Calculated properties

At the DFT (r2SCAN) level, a Ru atom occupying an In lattice site (next to 3 As and 1 P) in CuPt-ordered InP₀.₅As₀.₅ (No. 160) (1 out of 14) shows a substitutional energy of 1.92 eV.

According to DFT (r2SCAN), Na substituting for Hf in HfMoC2 (P-3m1) (1 in 9) has a substitutional energy of 3.63 eV.

At the SevenNet-0 (machine-learned potential) level, a Cd atom occupying an In lattice site in a sheet of ordered In₀.₅Ga₀.₅Se (1 out of 9) shows a substitutional energy of 0.57 eV.

At the DFT-PBEsol level, a F atom occupying a C lattice site in tetragonal HfC (No. 139) (doped at 1 in 16, biaxially strained by +1% in the (001) plane) (remark: doubtful) shows a substitutional energy of -3.01 eV.